r2SCAN+SOC gives BeRb₄P₂ (112̄0) in R3̄m, #166 (film thickness 8.6 Å) (remark: doubtful: it includes the strain energy of another functional's geometry) a surface energy of 0.33 J/m^2. MS-PBEl gives CoIrNb in P6₃/mmc, #194 (remark: doubtful: it includes the strain energy of another functional's geometry) an E_form of -0.41 eV/atom. r2SCAN+D3(BJ)-ATM predicts that the (110) surface of BaBiBO4 in C2/m (9.5 Å film) has a surface energy of 0.85 J/m^2. OFR2 predicts that InS in R3̄m, #166 has a hole conductivity effective mass (directional harmonic mean) of 0.366 m₀. PET-OMat-S (machine-learned potential) gives AgCsTeS₃ in P2₁/c, #14 an E_form of -0.44 eV/atom. DFT-r2SCAN predicts that TaTi (100) in P4/nmm, #129 (film thickness 4.9 Å) has a surface energy of 2.09 J/m^2. SevenNet-0 (machine-learned potential) gives tellurium-site selenium (SeTe) in SnTe₂ in C2/m, #12 (site fraction 1/16) (remark: doubtful: it includes the strain energy of another functional's geometry) a substitutional energy of -0.16 eV. r2SCAN+SOC predicts that Mo₂Ti₃HfC₄N₂ in C2, #5 has a calculated VBM–CBM gap of 0.00 eV. GAM gives the (100) surface of BaYBi in I4/mmm (9.8 Å film) (remark: doubtful: it includes the strain energy of another functional's geometry) a surface energy of 0.62 J/m^2. DFT-PBEsol gives a neutral germanium vacancy (VGe) (9-fold site) in Y₅Ge₃ in Fmmm, #69 (32-atom simulation cell) a density of electronic states g(E) within roughly 0.4 eV on either side of the Fermi level of 1.106 states/eV per atom. DFT-r2SCAN gives a (001) thin film of Ag₂Au₅Pd₂ (around 8 Å in thickness, indices relative to the ordered structure's axes, outermost Au exchanged for Cu) (remark: doubtful) a density of electronic states g(E) within roughly 0.2 eV on either side of the Fermi level of 0.251 states/eV per atom. EAM (force field) gives the (110) surface of Fe3Co2Ni3 in P4mm (8.6 Å film) a surface energy of 1.80 J/m^2.